Computed values

crystal	symmetry	system	functional	remark	net spin moment of the cell [μB]	largest spin moment on one atom [μB]
M'-YTaO4	P2/c	Na substituting for Ta, 25% Na	LDA	-	3.997	0.441
delafossite copper(I) gallium oxide	-	Pd-on-Cu substitution, 14.3% Pd-doped	GGA-PBEsol	doubtful: the moment doesn't fit the electron count, so bands are partly filled on this k-mesh	0.778	0.224
HZn2BO4	P21	neutral B vacancy, 32-atom cell	r²SCAN	-	1	0.751
Sr3V2O8	R-3m	Ti substituting for V, 1 in 4	vdW-DF	doubtful: the run may have ended in a false, metastable or unconverged electronic or spin state	0.001	0.000